CrB in Cmcm, orthorhombic, +4.5% shear strain between [001] and [100]; HSE; electronic DOS in a window of about ±0.2 eV centered on the Fermi energy 0.416 states/eV per atom; average Fermi velocity 4.876 10⁵ m/s; strain energy 16.21 meV/atom; shear stress component 14.33 GPa
PtIr2Ge4 in R-3m; DFT-LDA; electronic DOS in a window of about ±0.2 eV centered on the Fermi energy 0.368 states/eV per atom
ZnNiCoZr in F222, orthorhombic, -3% biaxial strain in the (110) plane; GGA-PBEsol (remark: doubtful: it relaxed to a cell whose proportions differ from the given one's by over 8%); electronic DOS in a window of about ±0.2 eV centered on the Fermi energy 0.683 states/eV per atom; average Fermi velocity 3.588 10⁵ m/s; strain energy 2.029 meV/atom; average in-plane stress (tensile positive) -1.020 GPa
MnRh2Cu6 in C2/m; GGA-PBEsol; electronic DOS in a window of about ±0.2 eV centered on the Fermi energy 0.566 states/eV per atom; spin polarisation near the Fermi level 12.12 %; largest on-site spin moment 3.195 μB
Ti5In in Cmmm; mBEEF; electronic DOS in a window of about ±0.2 eV centered on the Fermi energy 1.310 states/eV per atom
Zr2B3 in Cmcm, orthorhombic, +2% uniaxial strain along [001]; GGA-PBEsol; electronic DOS in a window of about ±0.2 eV centered on the Fermi energy 0.398 states/eV per atom; strain energy 6.497 meV/atom; uniaxial stress (tension positive) 9.136 GPa
TiSc2C3 in P-3m1, trigonal; r²SCAN; electronic DOS in a window of about ±0.2 eV centered on the Fermi energy 0.504 states/eV per atom
HgV8 in I4/mmm, tetragonal; SCAN+rVV10; electronic DOS in a window of about ±0.2 eV centered on the Fermi energy 1.113 states/eV per atom